1. La3YTa2Nb2O16 (space group C2): PBEsol energy of mixing from La2TaNbO8 and Y2TaNbO8 in the C2 structure 8.192 meV/atom, hole mass (harmonic mean over directions) 2.012 m_e